DFT results

a vertical BN/PdSe2 heterostructure of monolayers was studied in r²SCAN+rVV10, where its interlayer adhesion energy equals 14.8 meV/Å^2, its d_interlayer equals 3.36 angstrom and its interface dipole barrier equals -0.199 eV.
LuTaO4(010) [P2/c] grown on WSe2(0001) [P6_3/mmc] was studied in r²SCAN+rVV10, where its work of separation per unit area equals 0.283 J m-2, its minimum interfacial distance equals 3.09 angstrom and its potential step due to the interface dipole equals 0.0113 eV.